Computed values

[rev-vdW-DF2] reaction Rh(cod)(Cp)* → Rh(cyclo[CCHCHCHCH])(cod)* + H* on Rh(111) precovered with 5.1 H per nm², 1.57 nm² cell, cod: 1,5-cyclooctadiene (remark: the barrier may be too high, as the path starts above the reactants' lowest state): C-H separation at the saddle point for the dissociating bond = 1.53 Å, imaginary frequency of the transition state (magnitude, rigid slab) = 713 1/cm, transition-state net Bader charge of the adsorbate = 0.17 e, ZPE(TS) − ZPE(reactant state) = -0.18 eV
[rev-vdW-DF2] CH2* dissociation to CH* + H* on C/Ir(111) with 3.9 C atoms/nm², 1.03 nm² cell (remark: the search may have missed a lower arrangement of the layer): C-H separation at the saddle point for the dissociating bond = 1.36 Å, imaginary frequency of the transition state (magnitude, rigid slab) = 298 1/cm, transition-state net Bader charge of the adsorbate = -0.23 e, ZPE(TS) − ZPE(reactant state) = -0.13 eV
[rev-vdW-DF2] the reaction CHCHCHCHC* + O* → CHCCHCHC* + OH* on Ru(10-11): C-H separation at the saddle point for the dissociating bond = 1.46 Å, H-O bond length in the transition state (forming bond) = 1.40 Å, imaginary frequency of the transition state (magnitude, rigid slab) = 1608 1/cm, transition-state net Bader charge of the adsorbate = -1.74 e, ZPE(TS) − ZPE(reactant state) = -0.18 eV
[rev-vdW-DF2] the reaction CH2NCH2* → CH2NCH* + H* on Mo/Si-terminated tetragonal MoSi2(110): C-H separation at the saddle point for the dissociating bond = 1.73 Å, imaginary frequency of the transition state (magnitude, rigid slab) = 846 1/cm, transition-state net Bader charge of the adsorbate = -1.82 e, ZPE(TS) − ZPE(reactant state) = -0.14 eV
[rev-vdW-DF2] reaction cyclo[C(CH3)CH2CH2CHCH]* → MeCpH* + H* on Sc/Si-terminated ScSi(010) (axes c < a < b), MeCpH: 1-methylcyclopentadiene (remark: the barrier may be too low, as DFT didn't follow the whole path): C-H separation at the saddle point for the dissociating bond = 1.83 Å, imaginary frequency of the transition state (magnitude, rigid slab) = 597 1/cm, transition-state net Bader charge of the adsorbate = -1.25 e, ZPE(TS) − ZPE(reactant state) = -0.19 eV
[rev-vdW-DF2] decomposition step of surface-bound cyclic CH(CH3)CH2CH2CH2CH2CH2 to cyclic C(CH3)CH2CH2CH2CH2CH2 plus adsorbed H on Mo(110): C-H separation at the saddle point for the dissociating bond = 1.60 Å, imaginary frequency of the transition state (magnitude, rigid slab) = 893 1/cm, transition-state net Bader charge of the adsorbate = -0.44 e, ZPE(TS) − ZPE(reactant state) = -0.18 eV
[rev-vdW-DF2] conversion of adsorbed CH3CC and adsorbed oxygen into adsorbed CH2CC and adsorbed OH on Cu(111): C-H separation at the saddle point for the dissociating bond = 1.46 Å, H-O bond length in the transition state (forming bond) = 1.18 Å, imaginary frequency of the transition state (magnitude, rigid slab) = 1178 1/cm, transition-state net Bader charge of the adsorbate = -1.27 e, ZPE(TS) − ZPE(reactant state) = -0.15 eV
[rev-vdW-DF2] CH3NCCH2(ads) → CH3NCCH(ads) + H(ads) on Al-terminated RuAl(100): C-H separation at the saddle point for the dissociating bond = 1.54 Å, imaginary frequency of the transition state (magnitude, rigid slab) = 1347 1/cm, transition-state net Bader charge of the adsorbate = -2.04 e, ZPE(TS) − ZPE(reactant state) = -0.18 eV
[rev-vdW-DF2] the reaction CHCHC* → CCHC* + H* on Si/Ti-terminated C54-TiSi2(131) (axes a < b < c): C-H separation at the saddle point for the dissociating bond = 1.66 Å, imaginary frequency of the transition state (magnitude, rigid slab) = 945 1/cm, transition-state net Bader charge of the adsorbate = -2.92 e, ZPE(TS) − ZPE(reactant state) = -0.15 eV
[rev-vdW-DF2] N(CH3)2(ads) → CH3NCH2(ads) + H(ads) on Al-terminated Al3Ta(110): C-H separation at the saddle point for the dissociating bond = 1.99 Å, imaginary frequency of the transition state (magnitude, rigid slab) = 177 1/cm, transition-state net Bader charge of the adsorbate = -0.89 e, ZPE(TS) − ZPE(reactant state) = -0.16 eV
[rev-vdW-DF2] CH3CH(CH2)NC(CH3)NCH(CH3)CH3(a) → CH3CH(CH)NC(CH3)NCH(CH3)CH3(a) + H(a) on the Co(0001) facet: C-H separation at the saddle point for the dissociating bond = 1.70 Å, imaginary frequency of the transition state (magnitude, rigid slab) = 800 1/cm, transition-state net Bader charge of the adsorbate = -1.04 e, ZPE(TS) − ZPE(reactant state) = -0.15 eV
[rev-vdW-DF2] the reaction Co(Cp)* → Co(cyclo[CCHCHCHCH])* + H* on Co/Si-terminated CoSi(100): C-H separation at the saddle point for the dissociating bond = 1.75 Å, imaginary frequency of the transition state (magnitude, rigid slab) = 651 1/cm, transition-state net Bader charge of the adsorbate = -0.48 e, ZPE(TS) − ZPE(reactant state) = -0.15 eV
[rev-vdW-DF2] reaction Ni(Me-amd)* → Ni(CH3NC(CH2)NCH3)* + H* on Si-terminated NiSi2(111), Me-amd: N,N'-dimethylacetamidinate: C-H separation at the saddle point for the dissociating bond = 1.91 Å, imaginary frequency of the transition state (magnitude, rigid slab) = 291 1/cm, transition-state net Bader charge of the adsorbate = -1.39 e, ZPE(TS) − ZPE(reactant state) = -0.19 eV
[rev-vdW-DF2] reaction Ni(acac)2* → Ni(CH3C(O)CC(CH3)O)(acac)* + H* on Al/Ni-terminated NiAl(110) precovered with 1.2 acac per nm², 1.64 nm² cell, acac: acetylacetonate: C-H separation at the saddle point for the dissociating bond = 1.87 Å, imaginary frequency of the transition state (magnitude, rigid slab) = 675 1/cm, transition-state net Bader charge of the adsorbate = -1.60 e, ZPE(TS) − ZPE(reactant state) = -0.14 eV
[rev-vdW-DF2] CH3CH2CH2(a) → CH3CHCH2(a) + H(a) on the Ni(111) facet: C-H separation at the saddle point for the dissociating bond = 1.46 Å, imaginary frequency of the transition state (magnitude, rigid slab) = 847 1/cm, transition-state net Bader charge of the adsorbate = -0.25 e, ZPE(TS) − ZPE(reactant state) = -0.11 eV
[rev-vdW-DF2] CH2CHCHC_ads → CHCHCHC_ads + H_ads on aluminum-terminated theta-phase CuAl2(001): C-H separation at the saddle point for the dissociating bond = 1.95 Å, imaginary frequency of the transition state (magnitude, rigid slab) = 735 1/cm, transition-state net Bader charge of the adsorbate = -2.97 e, ZPE(TS) − ZPE(reactant state) = -0.16 eV
[rev-vdW-DF2] surface reaction CH3CH2CHC_ads → CH3CHCHC_ads + H_ads on TiN(100), N/Ti termination: C-H separation at the saddle point for the dissociating bond = 1.58 Å, imaginary frequency of the transition state (magnitude, rigid slab) = 694 1/cm, transition-state net Bader charge of the adsorbate = -0.25 e, ZPE(TS) − ZPE(reactant state) = -0.16 eV
[rev-vdW-DF2] the reaction CH3CH2C* → CH3CHC* + H* on Pt(111): C-H separation at the saddle point for the dissociating bond = 1.64 Å, imaginary frequency of the transition state (magnitude, rigid slab) = 702 1/cm, transition-state net Bader charge of the adsorbate = 0.03 e, ZPE(TS) − ZPE(reactant state) = -0.15 eV
[rev-vdW-DF2] surface reaction HCHO_ads → HCO_ads + H_ads on IrAl(110), Al/Ir termination: C-H separation at the saddle point for the dissociating bond = 1.16 Å, imaginary frequency of the transition state (magnitude, rigid slab) = 193 1/cm, transition-state net Bader charge of the adsorbate = -0.83 e, ZPE(TS) − ZPE(reactant state) = -0.09 eV
[rev-vdW-DF2] the reaction CH3CH2CH2* → CH3CHCH2* + H* on Ni/Si-terminated NiSi(010) (axes b < a < c): C-H separation at the saddle point for the dissociating bond = 2.01 Å, imaginary frequency of the transition state (magnitude, rigid slab) = 194 1/cm, transition-state net Bader charge of the adsorbate = -0.68 e, ZPE(TS) − ZPE(reactant state) = -0.16 eV
[rev-vdW-DF2] CH2CH(a) → CH2C(a) + H(a) on the W(110) facet: C-H separation at the saddle point for the dissociating bond = 1.68 Å, imaginary frequency of the transition state (magnitude, rigid slab) = 823 1/cm, transition-state net Bader charge of the adsorbate = -1.09 e, ZPE(TS) − ZPE(reactant state) = -0.09 eV
[rev-vdW-DF2] reaction Co(tmeda)* → Co(CH3N(CH2)CH2CH2N(CH3)CH3)* + H* on Si-terminated CoSi2(111), tmeda: tetramethylethylenediamine: C-H separation at the saddle point for the dissociating bond = 1.70 Å, imaginary frequency of the transition state (magnitude, rigid slab) = 567 1/cm, transition-state net Bader charge of the adsorbate = 0.08 e, ZPE(TS) − ZPE(reactant state) = -0.21 eV
[rev-vdW-DF2] the reaction CH3CH2C* → CH3CHC* + H* on Si-terminated TiSi(210) (axes b < c < a): C-H separation at the saddle point for the dissociating bond = 1.82 Å, imaginary frequency of the transition state (magnitude, rigid slab) = 770 1/cm, transition-state net Bader charge of the adsorbate = -1.58 e, ZPE(TS) − ZPE(reactant state) = -0.15 eV
[rev-vdW-DF2] CH3CHCH(ads) → CH3CCH(ads) + H(ads) on Ni-terminated δ-Ni2Si(100) (axes b < a < c): C-H separation at the saddle point for the dissociating bond = 1.72 Å, imaginary frequency of the transition state (magnitude, rigid slab) = 705 1/cm, transition-state net Bader charge of the adsorbate = -1.01 e, ZPE(TS) − ZPE(reactant state) = -0.17 eV